Relaxed structures from a DFT study of Ge on Zr's site next to Mg on Zr's site in ZrO2 (P21/c)

They can include metastable forms and reference structures, such as a clean host or a free molecule. Learned potentials proposed many of the starting structures, and made any amorphous part.

A periodic cell (GeMgO96Zr46, charge -2), relaxed in HSE06:
144
Lattice="-4.2653 -10.3944 -5.2491 4.2653 -10.3944 5.2491 -11.1837 5.1972 5.2491" pbc="T T T"
Zr -3.366 -10.256 -3.743
O -4.928 -9.064 -2.797
O -4.482 -6.537 -2.487
O -4.51 -11.707 -2.427
O -2.606 -4.267 -1.888
O -2.583 -14.688 -1.837
O -7.745 -9.466 -1.843
O -2.608 -9.52 -1.836
Zr -6.062 -10.612 -1.509
Zr -5.993 -5.34 -1.495
Zr -3.807 -13.22 -1.091
Zr -8.924 -7.996 -1.095
Zr -3.802 -8.027 -1.119
O -2.118 -17.284 -0.769
O -7.273 -12.074 -0.759
O -2.097 -12.107 -0.778
O -12.393 -6.895 -0.776
O -7.234 -6.869 -0.765
O -2.102 -6.905 -0.792
O -5.392 -14.327 -0.121
O -0.197 -14.347 -0.147
O -10.492 -9.125 -0.135
O -5.366 -9.119 -0.133
O -0.244 -9.142 -0.125
O -0.215 -3.972 -0.121
O -10.549 -3.941 -0.12
O -5.441 -3.935 -0.076
O -10.058 -6.459 0.123
O -4.885 -6.453 0.133
O -4.936 -11.662 0.157
O -2.993 -3.466 0.743
O -3.064 -13.901 0.789
O -8.172 -8.694 0.793
O -3.035 -8.706 0.783
O -13.417 -3.507 0.774
O -8.214 -3.486 0.794
Zr -1.386 -17.954 1.13
Zr -6.497 -12.778 1.11
Zr -1.324 -12.799 1.133
Zr -11.625 -7.593 1.09
Zr -1.341 -7.567 1.101
Zr -6.466 -7.547 1.102
Zr -11.681 -2.379 1.095
Zr -6.45 -2.391 1.065
Zr -1.33 -2.333 1.079
Zr -4.25 -15.374 1.535
Zr -9.391 -10.177 1.515
Zr -4.236 -10.174 1.538
Zr 0.863 -10.193 1.513
Zr -9.402 -4.966 1.531
Zr 0.902 -4.975 1.52
Zr -4.205 -4.884 1.458
Zr -4.259 0.21 1.514
Zr 0.879 -15.341 1.568
O -7.7 -11.304 1.847
O -2.556 -11.321 1.849
O -7.698 -6.092 1.848
O -2.532 -6.083 1.825
O -7.699 -0.896 1.833
O -2.579 -16.534 1.862
O -12.789 -6.096 1.85
O -2.563 -0.897 1.873
O -0.78 -14.35 2.4
O -5.831 -14.266 2.502
O -10.952 -9.073 2.491
O -5.812 -9.069 2.501
O -0.633 -9.06 2.506
O -10.981 -3.854 2.501
O -5.806 -3.852 2.515
O -0.639 -3.858 2.51
O -5.816 1.339 2.489
O -5.379 -16.924 2.745
O -10.51 -11.736 2.747
O -0.207 -11.73 2.718
O -10.542 -1.309 2.745
O -5.364 -1.328 2.748
O -5.376 -11.736 2.766
O -10.489 -6.538 2.752
O -5.378 -6.535 2.775
O -0.217 -6.535 2.758
O -8.629 -14.674 3.391
O -3.508 -14.698 3.42
O -8.628 -9.495 3.409
O -3.468 -9.488 3.406
O 1.73 -9.483 3.385
O -8.642 -4.287 3.408
O -3.467 -4.261 3.385
O -8.634 0.922 3.399
Zr -6.938 -15.822 3.725
Zr -1.743 -10.664 3.726
Zr -12.074 -10.632 3.727
Zr -6.944 -10.632 3.741
Zr -12.085 -5.433 3.729
Zr -6.932 -5.415 3.724
Zr -1.786 -5.41 3.712
Zr -12.156 -0.174 3.713
Zr -6.95 -0.205 3.706
Zr -9.891 -13.27 4.137
Zr -9.829 -8.02 4.144
Zr -4.692 -8.033 4.149
Zr 0.472 -8.027 4.147
Zr -9.865 -2.8 4.145
Zr -4.7 -2.817 4.146
Zr -4.698 -13.219 4.163
Mg 0.656 -13.029 4.182
Zr -9.884 2.421 4.196
O -8.163 -12.116 4.454
O -3.007 -12.088 4.462
O 2.424 -11.886 4.464
O -8.137 -6.878 4.485
O -3.003 -6.873 4.466
O -8.155 -1.685 4.454
O -11.413 -14.639 4.95
O -6.266 -9.136 5.131
O -1.114 -9.11 5.107
O -6.263 -3.938 5.119
O -10.989 -11.735 5.376
O -5.836 -11.668 5.383
O -0.672 -11.615 5.379
O -10.943 -6.476 5.363
O -5.818 -6.477 5.443
O -0.657 -6.461 5.372
O -10.958 -1.286 5.389
O -5.82 -1.264 5.37
O -10.718 3.69 5.642
O -9.078 -8.669 6.032
O -3.923 -8.705 6.021
O 1.217 -8.711 6.016
O -9.101 -3.496 6.011
O -3.939 -3.514 6.03
O -8.999 1.61 6.014
Zr -2.23 -7.578 6.34
Zr -7.402 -2.379 6.336
Zr -7.404 -7.555 6.391
Zr -5.134 -10.173 6.793
Zr -5.162 -4.97 6.795
O -8.602 -11.301 7.07
O -3.47 -6.127 7.108
O -8.553 -6.016 7.117
O -8.594 -0.932 7.114
O -6.753 -3.852 7.722
O -6.686 -8.996 7.754
O -6.378 -6.392 8.163
Ge -7.935 -5.344 8.823

A periodic cell (GeMgO96Zr46, charge -4), relaxed in HSE06:
144
Lattice="-4.2653 -10.3944 -5.2491 4.2653 -10.3944 5.2491 -11.1837 5.1972 5.2491" pbc="T T T"
Zr -3.369 -10.189 -3.737
O -4.95 -9.072 -2.725
O -4.496 -11.708 -2.454
O -4.467 -6.56 -2.505
O -2.565 -4.368 -1.854
O -2.584 -14.672 -1.838
O -7.766 -9.491 -1.816
O -2.598 -9.509 -1.836
Zr -6.066 -10.616 -1.519
Zr -5.991 -5.348 -1.522
Zr -3.816 -13.213 -1.091
Zr -8.935 -7.995 -1.1
Zr -3.807 -8.028 -1.102
O -2.092 -17.284 -0.788
O -7.274 -12.094 -0.784
O -2.12 -12.078 -0.774
O -12.374 -6.911 -0.806
O -7.227 -6.887 -0.787
O -2.081 -6.937 -0.804
O -0.21 -14.321 -0.172
O -0.209 -19.544 -0.081
O -5.406 -14.308 -0.134
O -10.5 -9.128 -0.136
O -5.394 -9.132 -0.118
O -0.227 -9.149 -0.12
O -0.186 -3.984 -0.105
O -10.539 -3.944 -0.131
O -5.573 -4.052 0.044
O -4.956 -11.659 0.133
O -10.051 -6.454 0.11
O -4.864 -6.493 0.113
O -3.076 -13.899 0.773
O -8.194 -8.669 0.804
O -3.053 -8.717 0.788
O -13.318 -3.524 0.783
O -2.99 -3.531 0.799
O -8.258 -3.447 0.825
Zr -1.336 -17.996 1.097
Zr -6.51 -12.787 1.101
Zr -1.331 -12.773 1.111
Zr -11.637 -7.579 1.08
Zr -6.475 -7.552 1.085
Zr -1.348 -7.57 1.105
Zr -11.645 -2.381 1.094
Zr -6.466 -2.384 1.075
Zr -1.296 -2.336 1.087
Zr -4.231 -15.382 1.529
Zr 0.882 -15.354 1.538
Zr -9.4 -10.172 1.521
Zr -4.266 -10.183 1.54
Zr 0.89 -10.196 1.548
Zr -9.398 -4.97 1.524
Zr 0.913 -4.971 1.522
Zr -4.269 -4.937 1.503
Zr -4.273 0.239 1.514
O -2.576 -16.532 1.844
O -7.698 -11.282 1.824
O -12.795 -6.091 1.844
O -7.682 -6.068 1.824
O -2.549 -6.102 1.835
O -7.713 -0.885 1.846
O -2.56 -0.889 1.836
O -2.687 -11.381 1.865
O -0.795 -14.392 2.334
O -5.822 -14.262 2.496
O -0.351 -11.568 2.541
O -10.956 -9.052 2.482
O -5.84 -9.05 2.507
O -0.74 -8.995 2.502
O -10.965 -3.862 2.507
O -0.639 -3.858 2.514
O -5.827 1.349 2.493
O -5.827 -3.841 2.573
O -5.362 -16.929 2.742
O -10.481 -6.533 2.723
O -5.364 -6.525 2.737
O -0.201 -6.5 2.744
O -10.498 -1.337 2.748
O -10.506 -11.71 2.763
O -5.406 -11.736 2.762
O -5.373 -1.328 2.778
O -8.632 -14.698 3.421
O -3.507 -14.707 3.429
O -8.646 -9.515 3.411
O -3.509 -9.497 3.42
O 1.578 -9.497 3.397
O -8.649 -4.321 3.436
O -3.491 -4.284 3.409
O -8.649 0.922 3.411
Zr -6.935 -15.814 3.712
Zr -12.073 -10.615 3.732
Zr -6.952 -10.622 3.74
Zr -1.776 -10.637 3.711
Zr -12.068 -5.428 3.72
Zr -6.928 -5.417 3.73
Zr -1.788 -5.406 3.71
Zr -12.071 -0.231 3.718
Zr -6.956 -0.209 3.713
Zr -9.834 -8.007 4.14
Zr 0.465 -8.036 4.118
Zr -9.889 -13.257 4.167
Zr -4.697 -13.212 4.154
Ge 0.872 -13.168 4.211
Zr -4.707 -8.018 4.15
Zr -9.84 -2.821 4.167
Zr -4.714 -2.82 4.169
Zr -9.9 2.443 4.155
O -8.1 -6.936 4.422
O -3.004 -6.882 4.45
O 2.462 -12.18 4.462
O -8.145 -12.11 4.452
O -3.021 -12.108 4.458
O -8.133 -1.698 4.454
O -6.258 -9.139 5.129
O -1.129 -9.057 5.104
O -6.284 -3.941 5.152
O -10.936 -6.489 5.298
O -10.955 -11.66 5.377
O -5.819 -11.656 5.376
O -0.816 -11.506 5.445
O -5.806 -6.457 5.361
O -0.677 -6.42 5.366
O -10.943 -1.29 5.381
O -5.816 -1.264 5.388
O -10.746 3.82 5.546
O -9.085 -8.694 6.033
O -3.935 -8.678 6.034
O 1.203 -8.683 6.039
O -9.091 -3.45 6.04
O -3.951 -3.494 6.05
O -9.024 1.662 6.03
Zr -2.221 -7.563 6.328
Zr -7.399 -7.535 6.388
Zr -7.378 -2.387 6.37
Zr -5.135 -10.16 6.789
Zr -5.184 -4.997 6.817
O -8.592 -6.076 6.992
O -8.57 -11.319 7.07
O -3.419 -6.075 7.072
O -8.568 -0.894 7.095
O -6.72 -9.058 7.758
O -6.687 -3.817 7.754
O -6.202 -6.527 7.974
Mg -7.884 -5.329 8.858

A periodic cell (GeMgO96Zr46, charge -2), relaxed in DD-r2SCAN (20.6% exact exchange):
144
Lattice="-4.2734 -10.3983 -5.2344 4.2734 -10.3983 5.2344 -11.1317 5.1992 5.2344" pbc="T T T"
Zr -3.373 -10.261 -3.731
O -4.934 -9.065 -2.779
O -4.47 -6.54 -2.489
O -4.5 -11.71 -2.428
O -2.621 -4.275 -1.865
O -2.599 -14.715 -1.814
O -7.746 -9.491 -1.819
O -2.622 -9.541 -1.812
Zr -6.049 -10.61 -1.504
Zr -5.981 -5.34 -1.493
Zr -3.802 -13.217 -1.089
Zr -8.905 -7.994 -1.094
Zr -3.797 -8.022 -1.116
O -2.096 -17.313 -0.787
O -7.241 -12.098 -0.772
O -2.079 -12.131 -0.797
O -12.345 -6.917 -0.794
O -7.202 -6.892 -0.781
O -2.083 -6.925 -0.81
O -0.244 -19.838 -0.283
O -5.383 -14.333 -0.116
O -0.205 -14.349 -0.142
O -10.469 -9.129 -0.131
O -5.358 -9.124 -0.124
O -0.251 -9.144 -0.121
O -0.221 -3.967 -0.117
O -10.527 -3.941 -0.114
O -5.431 -3.94 -0.073
O -4.914 -11.664 0.15
O -10.022 -6.457 0.115
O -4.863 -6.453 0.124
O -3.066 -13.884 0.803
O -8.162 -8.676 0.809
O -3.039 -8.685 0.798
O -13.392 -3.484 0.792
O -8.2 -3.467 0.807
O -2.995 -3.444 0.75
Zr -1.371 -17.971 1.122
Zr -6.473 -12.788 1.107
Zr -1.313 -12.807 1.128
Zr -11.587 -7.599 1.086
Zr -6.442 -7.554 1.098
Zr -1.331 -7.574 1.096
Zr -11.644 -2.381 1.092
Zr -6.425 -2.395 1.06
Zr -1.321 -2.331 1.067
Zr -4.231 -15.385 1.528
Zr -9.359 -10.186 1.509
Zr -4.22 -10.182 1.534
Zr 0.868 -10.201 1.509
Zr -9.37 -4.971 1.525
Zr 0.902 -4.979 1.514
Zr -4.189 -4.889 1.452
Zr -4.241 0.205 1.508
Zr 0.88 -15.346 1.562
O -2.55 -16.525 1.836
O -7.656 -11.286 1.825
O -2.524 -11.301 1.823
O -12.731 -6.074 1.825
O -7.654 -6.073 1.825
O -2.501 -6.062 1.799
O -7.656 -0.877 1.809
O -2.535 -0.879 1.854
O -0.775 -14.351 2.399
O -5.811 -14.269 2.5
O -10.919 -9.076 2.488
O -5.795 -9.068 2.501
O -0.629 -9.063 2.503
O -10.947 -3.852 2.499
O -0.634 -3.853 2.504
O -5.788 -3.85 2.514
O -5.796 1.342 2.486
O -5.347 -16.931 2.73
O -10.463 -11.751 2.731
O -0.186 -11.736 2.705
O -10.442 -6.542 2.736
O -0.198 -6.538 2.742
O -10.495 -1.31 2.732
O -5.331 -1.33 2.735
O -5.342 -11.74 2.752
O -5.341 -6.535 2.758
O -8.609 -14.697 3.399
O -3.499 -14.725 3.426
O -8.607 -9.52 3.417
O -3.459 -9.51 3.413
O 1.731 -9.498 3.387
O -8.618 -4.307 3.415
O -3.457 -4.279 3.39
O -8.611 0.903 3.404
Zr -6.903 -15.821 3.714
Zr -1.721 -10.662 3.714
Zr -12.024 -10.63 3.714
Zr -6.909 -10.629 3.731
Zr -12.035 -5.428 3.717
Zr -6.896 -5.41 3.712
Zr -1.764 -5.405 3.699
Zr -12.107 -0.164 3.703
Zr -6.913 -0.2 3.695
Zr -9.85 -13.269 4.131
Zr -9.786 -8.016 4.13
Zr -4.665 -8.028 4.137
Zr 0.486 -8.026 4.132
Zr -9.823 -2.795 4.131
Zr -4.672 -2.812 4.137
Zr -4.67 -13.219 4.15
Mg 0.674 -13.021 4.17
Zr -9.839 2.429 4.178
O -8.11 -12.139 4.425
O -2.968 -12.111 4.431
O 2.452 -11.887 4.429
O -2.962 -6.893 4.434
O -8.1 -1.705 4.425
O -8.081 -6.899 4.454
O -6.237 -9.139 5.124
O -1.098 -9.116 5.097
O -6.234 -3.94 5.117
O -10.885 -6.473 5.34
O -0.626 -6.462 5.348
O -5.777 -1.262 5.349
O -10.929 -11.729 5.355
O -5.792 -11.67 5.361
O -0.639 -11.62 5.354
O -5.772 -6.477 5.419
O -10.901 -1.279 5.366
O -10.657 3.7 5.616
O -3.903 -8.687 6.02
O 1.223 -8.696 6.014
O -9.045 -8.649 6.031
O -9.068 -3.476 6.01
O -3.922 -3.494 6.034
O -8.96 1.628 6.011
Zr -2.196 -7.585 6.32
Zr -7.359 -2.386 6.319
Zr -7.358 -7.56 6.374
Zr -5.095 -10.181 6.772
Zr -5.125 -4.98 6.78
O -8.533 -11.276 7.032
O -3.419 -6.108 7.07
O -8.484 -5.996 7.081
O -8.528 -0.912 7.076
O -6.645 -8.997 7.737
O -6.735 -3.868 7.721
O -6.32 -6.392 8.133
Ge -7.872 -5.326 8.786

A periodic cell (GeMgO96Zr46, charge -4), relaxed in DD-r2SCAN (20.6% exact exchange):
144
Lattice="-4.2734 -10.3983 -5.2344 4.2734 -10.3983 5.2344 -11.1317 5.1992 5.2344" pbc="T T T"
Zr -3.372 -10.198 -3.725
O -4.95 -9.076 -2.711
O -4.482 -11.716 -2.452
O -4.454 -6.567 -2.504
O -2.597 -14.704 -1.812
O -7.764 -9.52 -1.792
O -2.61 -9.536 -1.81
O -2.58 -4.392 -1.819
Zr -6.05 -10.618 -1.513
Zr -5.978 -5.349 -1.517
Zr -3.807 -13.214 -1.086
Zr -8.913 -7.996 -1.097
Zr -3.799 -8.028 -1.099
O -2.068 -17.318 -0.807
O -7.238 -12.121 -0.799
O -2.097 -12.106 -0.79
O -2.059 -6.964 -0.821
O -12.325 -6.938 -0.822
O -7.194 -6.913 -0.801
O -0.212 -14.329 -0.164
O -0.213 -19.557 -0.077
O -5.395 -14.318 -0.127
O -0.232 -9.156 -0.114
O -10.476 -9.136 -0.129
O -5.384 -9.14 -0.111
O -0.187 -3.991 -0.095
O -10.514 -3.948 -0.123
O -5.56 -4.06 0.045
O -4.933 -11.664 0.128
O -10.013 -6.456 0.104
O -4.842 -6.495 0.108
O -3.076 -13.886 0.79
O -8.182 -8.653 0.822
O -3.054 -8.7 0.804
O -13.293 -3.501 0.804
O -2.987 -3.513 0.797
O -8.242 -3.431 0.841
Zr -1.324 -18.011 1.093
Zr -6.484 -12.798 1.1
Zr -1.318 -12.784 1.11
Zr -11.596 -7.588 1.078
Zr -6.45 -7.562 1.084
Zr -1.335 -7.582 1.101
Zr -11.604 -2.386 1.092
Zr -6.438 -2.391 1.069
Zr -1.278 -2.343 1.085
Zr -4.212 -15.394 1.523
Zr 0.886 -15.365 1.535
Zr -9.367 -10.183 1.517
Zr -4.25 -10.192 1.537
Zr 0.901 -10.207 1.545
Zr -9.364 -4.977 1.519
Zr 0.919 -4.981 1.519
Zr -4.248 -4.945 1.495
Zr -4.254 0.231 1.509
O -2.546 -16.524 1.82
O -2.66 -11.368 1.841
O -7.651 -11.265 1.801
O -12.734 -6.071 1.819
O -7.636 -6.051 1.803
O -2.516 -6.084 1.81
O -7.667 -0.868 1.825
O -2.528 -0.875 1.811
O -0.789 -14.399 2.334
O -5.8 -14.267 2.495
O -0.338 -11.572 2.527
O -10.92 -9.056 2.482
O -5.821 -9.052 2.509
O -0.729 -8.998 2.502
O -10.927 -3.863 2.506
O -0.632 -3.858 2.511
O -5.806 1.348 2.492
O -5.803 -3.843 2.569
O -5.328 -16.941 2.728
O -10.455 -11.72 2.75
O -5.372 -11.744 2.75
O -10.432 -6.54 2.71
O -5.328 -6.53 2.723
O -0.18 -6.508 2.731
O -10.448 -1.342 2.736
O -5.336 -1.333 2.765
O -8.606 -14.725 3.432
O -3.498 -14.737 3.437
O -8.624 -9.545 3.423
O -3.499 -9.521 3.429
O 1.576 -9.534 3.412
O -8.625 -4.349 3.448
O -3.476 -4.302 3.409
O -8.624 0.898 3.422
Zr -6.897 -15.818 3.702
Zr -12.019 -10.615 3.722
Zr -6.914 -10.623 3.731
Zr -1.751 -10.639 3.702
Zr -12.015 -5.427 3.71
Zr -6.891 -5.416 3.721
Zr -1.763 -5.406 3.699
Zr -12.015 -0.229 3.712
Zr -6.917 -0.208 3.704
Zr -4.666 -13.215 4.143
Zr -9.787 -8.006 4.128
Zr -4.677 -8.017 4.139
Zr 0.484 -8.04 4.107
Zr -9.854 2.445 4.144
Zr -9.845 -13.26 4.155
Ge 0.915 -13.182 4.195
Zr -9.794 -2.82 4.155
Zr -4.683 -2.818 4.157
O 2.508 -12.222 4.421
O -8.087 -12.138 4.423
O -2.98 -12.134 4.428
O -8.039 -6.965 4.392
O -2.963 -6.903 4.421
O -8.073 -1.726 4.423
O -6.226 -9.144 5.124
O -1.11 -9.062 5.095
O -6.25 -3.946 5.143
O -10.873 -6.49 5.279
O -5.759 -6.459 5.342
O -0.643 -6.425 5.344
O -10.894 -11.662 5.358
O -5.772 -11.659 5.356
O -0.79 -11.507 5.427
O -10.882 -1.29 5.359
O -5.769 -1.264 5.367
O -10.687 3.826 5.524
O -9.049 -8.675 6.039
O -3.913 -8.662 6.036
O 1.211 -8.668 6.041
O -9.058 -3.427 6.046
O -8.987 1.682 6.034
O -3.929 -3.477 6.051
Zr -2.186 -7.571 6.311
Zr -7.347 -7.545 6.373
Zr -7.329 -2.396 6.354
Zr -5.092 -10.172 6.77
Zr -5.142 -5.005 6.799
O -8.499 -11.297 7.034
O -8.513 -6.053 6.952
O -3.367 -6.058 7.036
O -8.495 -0.873 7.055
O -6.675 -9.063 7.745
O -6.644 -3.822 7.74
O -6.145 -6.534 7.949
Mg -7.822 -5.334 8.834

A periodic cell (GeMgO96Zr46, charge -2), relaxed in r2SCAN:
144
Lattice="-4.2817 -10.4501 -5.2588 4.2817 -10.4501 5.2588 -11.1779 5.2251 5.2588" pbc="T T T"
Zr -3.382 -10.308 -3.751
O -4.951 -9.109 -2.791
O -4.479 -6.573 -2.5
O -4.508 -11.77 -2.44
O -2.629 -4.3 -1.868
O -2.607 -14.794 -1.815
O -2.63 -9.592 -1.816
O -7.773 -9.543 -1.822
Zr -6.066 -10.667 -1.508
Zr -5.997 -5.37 -1.498
Zr -3.816 -13.288 -1.097
Zr -3.812 -8.067 -1.124
Zr -8.936 -8.038 -1.101
O -2.1 -17.405 -0.797
O -7.265 -12.163 -0.782
O -2.085 -12.196 -0.807
O -12.386 -6.956 -0.804
O -2.09 -6.963 -0.82
O -7.225 -6.929 -0.791
O -0.245 -19.932 -0.277
O -5.406 -14.406 -0.118
O -0.21 -14.421 -0.143
O -10.51 -9.176 -0.132
O -5.381 -9.169 -0.126
O -0.257 -9.19 -0.123
O -10.566 -3.962 -0.115
O -5.449 -3.955 -0.078
O -0.224 -3.987 -0.119
O -10.054 -6.488 0.117
O -4.878 -6.482 0.126
O -4.928 -11.721 0.15
O -3.079 -13.948 0.813
O -8.193 -8.715 0.818
O -3.052 -8.724 0.807
O -13.44 -3.497 0.802
O -8.229 -3.481 0.816
O -3.006 -3.458 0.758
Zr -1.374 -18.055 1.128
Zr -1.318 -12.867 1.135
Zr -6.495 -12.846 1.114
Zr -11.626 -7.633 1.093
Zr -6.465 -7.587 1.105
Zr -1.335 -7.606 1.103
Zr -11.683 -2.388 1.1
Zr -6.446 -2.403 1.068
Zr -1.324 -2.336 1.075
Zr -4.25 -15.457 1.533
Zr -9.396 -10.232 1.514
Zr -4.239 -10.227 1.538
Zr 0.861 -10.247 1.512
Zr -9.407 -4.991 1.53
Zr 0.902 -5 1.52
Zr -4.206 -4.909 1.458
Zr -4.26 0.211 1.513
Zr 0.88 -15.418 1.568
O -2.559 -16.602 1.838
O -2.536 -11.353 1.825
O -7.684 -11.338 1.828
O -12.776 -6.1 1.827
O -7.683 -6.1 1.829
O -2.511 -6.088 1.802
O -7.684 -0.878 1.812
O -2.545 -0.878 1.858
O -0.782 -14.418 2.413
O -5.838 -14.339 2.511
O -10.964 -9.121 2.499
O -5.823 -9.112 2.511
O -0.641 -9.106 2.513
O -10.992 -3.871 2.51
O -5.815 -3.869 2.523
O -0.642 -3.871 2.515
O -5.823 1.349 2.497
O -5.365 -17.016 2.744
O -10.499 -11.811 2.744
O -0.19 -11.797 2.72
O -10.532 -1.318 2.745
O -5.35 -1.338 2.748
O -5.361 -11.8 2.765
O -10.478 -6.576 2.75
O -5.36 -6.568 2.772
O -0.199 -6.572 2.756
O -8.645 -14.775 3.42
O -3.516 -14.802 3.447
O -8.642 -9.571 3.439
O -3.477 -9.561 3.433
O 1.721 -9.551 3.407
O -8.653 -4.332 3.436
O -3.475 -4.304 3.411
O -8.646 0.902 3.427
Zr -6.929 -15.905 3.734
Zr -12.068 -10.688 3.734
Zr -1.731 -10.719 3.732
Zr -12.081 -5.46 3.735
Zr -6.923 -5.442 3.732
Zr -1.773 -5.436 3.719
Zr -12.154 -0.169 3.722
Zr -6.941 -0.206 3.715
Zr -6.935 -10.686 3.75
Zr -9.89 -13.338 4.15
Zr -9.828 -8.061 4.148
Zr -9.866 -2.813 4.149
Zr -4.693 -13.29 4.167
Mg 0.664 -13.09 4.19
Zr -4.689 -8.073 4.154
Zr 0.478 -8.069 4.151
Zr -4.696 -2.83 4.154
Zr -9.882 2.436 4.196
O -8.142 -12.203 4.441
O -2.983 -12.174 4.447
O 2.449 -11.956 4.448
O -2.977 -6.932 4.45
O -8.133 -1.718 4.44
O -8.114 -6.938 4.469
O -6.268 -9.186 5.146
O -1.112 -9.163 5.12
O -6.266 -3.961 5.139
O -10.97 -11.784 5.381
O -5.814 -11.727 5.388
O -0.642 -11.68 5.379
O -10.928 -6.506 5.365
O -5.796 -6.509 5.444
O -0.632 -6.493 5.375
O -10.943 -1.285 5.392
O -5.801 -1.268 5.374
O -10.701 3.723 5.638
O 1.219 -8.736 6.048
O -9.109 -3.491 6.043
O -9.001 1.642 6.047
O -9.086 -8.687 6.064
O -3.925 -8.726 6.054
O -3.944 -3.507 6.068
Zr -7.389 -7.594 6.405
Zr -2.211 -7.618 6.352
Zr -7.391 -2.394 6.35
Zr -5.123 -10.228 6.802
Zr -5.152 -5.001 6.808
O -8.571 -11.328 7.059
O -3.439 -6.134 7.097
O -8.529 -6.026 7.108
O -8.566 -0.912 7.103
O -6.681 -9.042 7.772
O -6.772 -3.886 7.758
O -6.348 -6.43 8.165
Ge -7.914 -5.356 8.827

A periodic cell (GeMgO96Zr46, charge -4), relaxed in r2SCAN:
144
Lattice="-4.2817 -10.4501 -5.2588 4.2817 -10.4501 5.2588 -11.1779 5.2251 5.2588" pbc="T T T"
Zr -3.382 -10.245 -3.746
O -4.968 -9.121 -2.726
O -4.491 -11.775 -2.464
O -4.464 -6.6 -2.516
O -2.606 -14.782 -1.814
O -7.79 -9.57 -1.795
O -2.618 -9.588 -1.813
O -2.591 -4.418 -1.826
Zr -6.067 -10.675 -1.518
Zr -5.994 -5.38 -1.522
Zr -3.821 -13.285 -1.095
Zr -3.813 -8.072 -1.107
Zr -8.945 -8.04 -1.104
O -2.074 -17.408 -0.816
O -7.262 -12.186 -0.808
O -2.102 -12.173 -0.801
O -12.367 -6.976 -0.83
O -7.218 -6.95 -0.811
O -2.064 -7.002 -0.831
O -0.217 -14.402 -0.165
O -0.218 -19.656 -0.081
O -5.417 -14.391 -0.128
O -10.516 -9.182 -0.131
O -5.406 -9.185 -0.113
O -0.235 -9.204 -0.115
O -10.554 -3.969 -0.124
O -0.193 -4.009 -0.098
O -5.579 -4.074 0.039
O -4.946 -11.721 0.129
O -10.045 -6.487 0.106
O -4.856 -6.524 0.109
O -3.089 -13.949 0.8
O -8.213 -8.693 0.83
O -3.067 -8.739 0.812
O -13.342 -3.514 0.812
O -3.003 -3.525 0.814
O -8.27 -3.446 0.849
Zr -1.327 -18.096 1.1
Zr -6.506 -12.858 1.107
Zr -1.321 -12.845 1.117
Zr -11.637 -7.621 1.085
Zr -6.473 -7.595 1.09
Zr -1.339 -7.614 1.108
Zr -11.644 -2.393 1.1
Zr -6.459 -2.399 1.078
Zr -1.287 -2.349 1.089
Zr -4.231 -15.466 1.528
Zr 0.886 -15.437 1.54
Zr 0.899 -10.255 1.549
Zr -9.404 -10.23 1.522
Zr -4.267 -10.238 1.541
Zr -9.401 -4.997 1.524
Zr -4.267 -4.965 1.502
Zr 0.917 -5.001 1.524
Zr -4.271 0.237 1.515
O -2.556 -16.601 1.821
O -2.663 -11.416 1.842
O -7.679 -11.318 1.804
O -12.78 -6.096 1.821
O -7.666 -6.079 1.807
O -2.527 -6.112 1.814
O -7.695 -0.868 1.827
O -2.539 -0.875 1.818
O -0.796 -14.465 2.349
O -5.828 -14.338 2.506
O -10.965 -9.101 2.493
O -5.847 -9.096 2.518
O -0.74 -9.046 2.512
O -10.973 -3.881 2.518
O -0.641 -3.878 2.522
O -5.833 1.355 2.503
O -0.33 -11.64 2.552
O -5.832 -3.863 2.579
O -5.348 -17.026 2.742
O -10.469 -6.573 2.725
O -5.348 -6.564 2.738
O -0.181 -6.543 2.744
O -10.486 -1.349 2.749
O -10.492 -11.78 2.762
O -5.389 -11.803 2.763
O -5.356 -1.341 2.776
O -8.658 -9.595 3.444
O -3.516 -9.573 3.45
O 1.579 -9.583 3.43
O -3.496 -4.331 3.434
O -8.66 0.899 3.443
O -8.642 -14.802 3.453
O -3.515 -14.814 3.458
O -8.66 -4.372 3.468
Zr -6.925 -15.901 3.722
Zr -12.065 -10.673 3.741
Zr -1.759 -10.695 3.721
Zr -12.062 -5.459 3.73
Zr -6.918 -5.448 3.74
Zr -1.772 -5.439 3.718
Zr -12.063 -0.232 3.73
Zr -6.945 -0.214 3.723
Zr -6.94 -10.681 3.75
Zr -9.829 -8.051 4.145
Zr 0.479 -8.086 4.124
Zr -9.886 -13.329 4.173
Zr -4.689 -13.286 4.16
Ge 0.896 -13.244 4.215
Zr -4.7 -8.063 4.156
Zr -9.837 -2.838 4.173
Zr -4.706 -2.837 4.175
Zr -9.898 2.454 4.161
O 2.5 -12.274 4.442
O -8.12 -12.202 4.438
O -2.992 -12.198 4.443
O -8.074 -7.001 4.408
O -2.978 -6.943 4.436
O -8.107 -1.738 4.438
O -6.259 -9.191 5.147
O -1.124 -9.112 5.119
O -6.282 -3.967 5.166
O -10.916 -6.523 5.308
O -10.935 -11.72 5.384
O -5.795 -11.717 5.382
O -0.785 -11.573 5.448
O -5.783 -6.491 5.369
O -0.65 -6.457 5.37
O -10.924 -1.296 5.385
O -5.793 -1.27 5.392
O -10.732 3.85 5.544
O -9.09 -8.714 6.072
O -3.935 -8.702 6.069
O 1.208 -8.709 6.073
O -3.951 -3.49 6.085
O -9.099 -3.443 6.079
O -9.029 1.696 6.069
Zr -2.2 -7.605 6.343
Zr -7.38 -7.578 6.403
Zr -7.361 -2.403 6.385
Zr -5.121 -10.218 6.8
Zr -5.171 -5.026 6.828
O -8.554 -6.081 6.983
O -8.538 -11.349 7.06
O -3.388 -6.086 7.064
O -8.534 -0.873 7.083
O -6.712 -9.105 7.779
O -6.684 -3.843 7.776
O -6.177 -6.564 7.989
Mg -7.857 -5.361 8.877
